Task: estimate the HSE06 at r²SCAN's lattice result for Fe on Ga's site next to interstitial N in wurtzite GaN (P63mc) (charge 0, Cs symmetry).
Answer: d(N–N) at the defect 1.310 angstrom

Q: What does RPBE at r²SCAN's lattice give for the Sc_{Al}-N_{i} associate in wurtzite AlN (No. 186) (charge 0, Cs symmetry)?
A: The d(N–N) at the defect is 1.364 angstrom.

Q: What does r²SCAN+rVV10 give for an N atom (bonded to N and C) of intact adsorbed benzotriazole on hydroxylated anatase TiO2(001) slab with 4.7 terminally bound OH per nm² of surface (coverage 0.78 per nm²) (remark: the real surface's full reconstruction is left out)?
A: The N–N bond length is 1.30 angstrom, the length of the N–C bond is 1.37 angstrom and the vertical position with respect to the top non-H surface atom prior to adsorption is 1.1 angstrom.